Simulation summary

tetragonal OsAgO4 in I-4, #82
functional: HSE06 hybrid DFT
remark: doubtful: it includes the strain energy of another functional's geometry
ΔH_f: -0.47 eV per atom

monoclinic HfSn2O6 in Cm, #8
functional: r2SCAN meta-GGA
ΔH_f: -2.42 eV per atom

hexagonal CsEuS2 in P63/mmc, #194
functional: rMS-RPBEl
remark: doubtful: it includes the strain energy of another functional's geometry
ΔH_f: -1.51 eV per atom

ScZrCo4 in F-43m
functional: DFT (PBEsol)
ΔH_f: -0.38 eV per atom

NbV2Si6 in C222
functional: MS2
remark: doubtful: it includes the strain energy of another functional's geometry
ΔH_f: -0.35 eV per atom

rhombohedral BaNiBr6 in R-3m, #166
functional: r2SCAN meta-GGA
ΔH_f: -1.22 eV per atom

tetragonal Mg2PtPd in I4/mmm, #139
functional: rSCAN
remark: doubtful: it includes the strain energy of another functional's geometry
ΔH_f: -0.83 eV per atom

In4AlP4Bi in Imm2
functional: r2SCAN+SOC
ΔH_f: -0.32 eV per atom